According to PBE+D3(BJ), Mg2 S1 Se1 in P-4m2 has an atomic volume of 24.0 Å³/atom.

According to PBE, Ga10 La2 Mn1 in I4/mmm has a net magnetic moment μ of 0.00 μB per atom.